Calculated properties

1. monoclinic sodium tantalum gallium phosphide (Na10TaGaP6) (space group Pc, #7): DFT (r2SCAN) theoretical direct gap Eg^dir 1.76 eV
2. tetragonal intermetallic Sc3TaFe8 (space group P-4m2, #115): DFT (r2SCAN) average volume per atom 14.2 Å^3/atom
3. orthorhombic cobalt iron silicide (Co2FeSi) (space group Cmcm, #63): DFT (r2SCAN) modulus of rigidity 119 GPa, Young's modulus E 302 GPa
4. Na2NbIO7 (space group Imma): DFT (r2SCAN) ΔHf -1.71 eV/atom
5. triclinic Zn3Ga4Ge3N10 (space group P1, #1), Mg substitutional on Ga: r²SCAN, against HSE06's band edges energy separation between the deepest defect level and the nearest band edge 0.36 eV, dopant acceptor level above the VBM 0.36 eV
6. hexagonal Sc2B3C (space group P6/mmm, #191): DFT (r2SCAN) bulk modulus B0 214 GPa
7. Hf2NbC2 (space group C2/c), (11-1) surface: DFT (r2SCAN) E_surf 2.42 J/m^2
8. orthorhombic Ca2SiSe4 (space group Pnma, #62): DD-r²SCANH with spin-orbit coupling lowest direct band-to-band transition energy minus band gap in DD-r2SCANH 0.00 eV
9. cubic magnesium chromium oxide (MgCr2O4) (space group Fd-3m, #227), (100)-oriented surface: RPBE (remark: on (100), next to Cr) dissociative adsorption barrier of gas-phase CO2 (RPBE) 1.76 eV, ETS for CO2 dissociation in RPBE 1.76 eV, DFT-RPBE energy of side-by-side CO2 dissociation products 0.99 eV
10. trigonal sodium tantalum nitride (NaTa3N4) (space group P-3m1, #164): r²SCAN+rVV10 theoretical E_gap 0.00 eV
11. MoSi2-type ReSi2: DFT (r2SCAN) bulk modulus B0 242 GPa
12. tetragonal intermetallic Mn2RuAg (space group P4/nmm, #129): DFT (r2SCAN) net spin moment 0.00 μB/atom